Simulation summary

Calculations on cubic Rh2MnAl in Fm-3m with DFT-r2SCAN yield an elastic shear modulus of 94 GPa and a tensile modulus of 243 GPa. Calculations on tetragonal beryllium silicon nitride in P-4m2 with DFT-HSE06 yield a calculated VBM–CBM gap of 4.72 eV. With DFT-r2SCAN, we obtain for tetragonal Sc3HfN4 in I4/mmm an average volume per atom of 11.4 A^3/atom. Calculations on cubic Cu3Au3Nb2Se8 in P-43m with DFT-r2SCAN yield a calculated VBM–CBM gap of 1.31 eV. With DFT-r2SCAN, we obtain for cubic Zr8N7 in Fm-3m a net magnetization of 0.00 Bohr magnetons per atom. Calculations on tetragonal SmMg3Bi in P4/nmm with DFT-r2SCAN (remark: 4f moments left out) yield a net magnetization of 0.00 Bohr magnetons per atom. With DFT-r2SCAN, we obtain for monoclinic Cs2SrSiS4 in P2_1/c a ΔEf of -1.62 eV atom⁻¹. With r²SCAN+rVV10, we obtain for cubic Sc2TcNi in Fm-3m a compression modulus of 131 GPa. Calculations on Tl2Pd3PtSe6 in R-3m with DFT-r2SCAN yield an average volume per atom of 24.3 A^3/atom. With r²SCANh, we obtain for hexagonal BiTa7O19 in P-6c2 (remark: without LO-TO splitting) a highest-frequency Γ mode without LO–TO splitting of 1009 1/cm. With DFT (LDA), we obtain for rhombohedral Hg6Cd in R-3 an elastic shear modulus of 7 GPa and a tensile modulus of 20 GPa. With DFT-r2SCAN, we obtain for Rb6BaSnNb6O21 in R3 an algebraically smallest principal piezoelectric strain constant under a polar-axis field of 7.1 pC/N, a max. thickness-shear k² of 84.6 %, a maximum effective transverse piezoelectric coefficient e31,f of 12.17 C m⁻² and a maximum energy harvesting figure of merit e31,f²/ε of 119.2 GPa. With DFT-r2SCAN, we obtain for monoclinic TlNpO4 in P2_1/c an average volume per atom of 16.9 A^3/atom. Calculations on orthorhombic samarium molybdate in Pba2 with r²SCAN+U yield an elastic shear modulus of 28 GPa and a tensile modulus of 69 GPa. Calculations on Cu3Zn in Pm-3m with DFT-r2SCAN yield a compression modulus of 149 GPa. Calculations on monoclinic SnOF2 in C2/c with DFT-r2SCAN yield a volumetric mass density of 5.27 g cm⁻³, a formation energy with respect to competing phases of 44 meV/atom and an atomisation energy per atom of 4.26 eV atom⁻¹. As measured, SnOF2 (cubic) has a density of 4.77 g/cm³.